Simulation summary

NbWV2O8 (Cmm2), no spin | DFT-PBE | electronic DOS in a window of about ±0.4 eV centered on the Fermi energy 0.550 states/eV per atom
V$_2$SnSiH$_2$ (Pmm2), with the lattice vectors of V$_2$SnGeH$_2$ | DFT-PBEsol | average nearest-neighbor distance 2.080 Å | average distance from the Si site to its 12 nearest neighbors 2.619 Å
B6P3AsSb2 (Pm) | r2SCAN+rVV10 (remark: doubtful: it includes the strain energy of another functional's geometry) | E$_{form}$ -0.05 eV/atom
AgLi3H8N4 (I-4), -1.5% biaxial strain in the (001) plane | HSE06@PBE | calculated minimum direct energy gap 3.575 eV